First-principles data

Q: What does r²SCAN+rVV10 give for P42/nmc-phase Hf0.5Zr0.5O2 whose cation sites are 6.25% Ga and whose O sites are 1.56% vacant, the vacancies compensating the dopant (in-plane cell vectors of the polar phase's (001) plane scaled by -3% biaxial strain, own orientation of lowest energy, one special quasi-random Hf15Zr15Ga2O63 cell)?
A: The effective coordination number around Ga is 4.0, the mean Ga bond length is 1.872 Å, the effective coordination number around Hf is 6.3, the mean Hf bond length is 2.108 Å, the effective coordination number around Zr is 6.5 and the mean Zr bond length is 2.133 Å.